1. Fe5Co6Al in No. 71: DFT (r2SCAN) density 7.99 g/cm³, energy above competing phases 1 meV/atom, cohesive energy 4.88 eV/atom, states at Fermi level 0.19 per eV per atom
2. CuZn4O5 in I-4: r2SCAN+U+rVV10 density 5.85 g/cm³, energy above competing phases 75 meV/atom
3. Ga8Bi3Sb5 in No. 1: r2SCAN+rVV10 density 6.30 g/cm³, energy above competing phases 5 meV/atom, cohesive energy 2.99 eV/atom, states at Fermi level 0.00 per eV per atom
4. lithium fluoride: DFT (r2SCAN) density 2.71 g/cm³, cohesive energy 4.40 eV/atom; vs experiment: density 2.6 g/cm³ (single crystal, 293 K), cohesive energy 849 kJ/mol, or 4.4 eV per atom (298 K, enthalpy of atomization at 25 C)
5. LuAgMg4S6 in No. 70: DFT (r2SCAN) density 4.25 g/cm³, energy above competing phases 31 meV/atom, cohesive energy 4.23 eV/atom
6. Re2OsAl2 in I4/mmm: DFT (r2SCAN) density 14.63 g/cm³, energy above competing phases 34 meV/atom, cohesive energy 6.43 eV/atom, states at Fermi level 0.49 per eV per atom
7. Cu2HgO4 in No. 88: r2SCAN+U density 8.38 g/cm³
8. sulvanite-type Cu3TaS4 in P-43m: DFT (r2SCAN) density 5.01 g/cm³, energy above competing phases -64 meV/atom, cohesive energy 4.65 eV/atom
9. CsNa8Br in No. 99: optB86b-vdW density 1.73 g/cm³, energy above competing phases 72 meV/atom, states at Fermi level 0.44 per eV per atom
10. CdAl30SiSb32 in No. 111: r2SCAN+rVV10 density 4.29 g/cm³, energy above competing phases 27 meV/atom, cohesive energy 3.45 eV/atom, states at Fermi level 0.13 per eV per atom
11. CrGeRuO6 in No. 102: r2SCAN+U density 5.96 g/cm³, energy above competing phases 15 meV/atom
12. MgBeTi2V2O8 in No. 20: r2SCAN+U density 4.29 g/cm³
13. Be5Se4S in No. 82: r2SCAN+rVV10 density 3.96 g/cm³, energy above competing phases 6 meV/atom, cohesive energy 4.33 eV/atom
14. AgAsS2 in Cc: r2SCAN+rVV10 density 4.94 g/cm³, energy above competing phases 17 meV/atom, cohesive energy 3.26 eV/atom; vs experiment: AgAsS2 (smithite, C2/c): density 4.88 g/cm³ (directly measured on mineral)
15. Ge4Si5O18 in C2: DFT (r2SCAN) density 3.40 g/cm³, energy above competing phases 37 meV/atom, cohesive energy 5.78 eV/atom
16. Ba4InSb3O12 in No. 141: r2SCAN+rVV10 density 6.92 g/cm³, energy above competing phases 13 meV/atom, cohesive energy 5.07 eV/atom